- TiN(100) partially O-substituted on the N sublattice at 5.6 per nm², initially bare, recoil ejection of Ti from the surface, outward kick perpendicular to the surface on the Ti atom (3 Ti-N plus 2 Ti-O surface bonds, 0.27 Å below the top atom), 0.71 nm² supercell at 0 K: r2SCAN pre-kick mean Ti-N bond length to the surface 2.04 Å, pre-kick mean Ti-O bond length to the surface 2.20 Å, Bader charge on the kicked Ti atom before the kick 1.68 e, mean Bader charge ⟨q_N⟩ of its bonding partners before the recoil -1.77 e, mean Bader charge ⟨q_O⟩ of its bonding partners before the recoil -1.43 e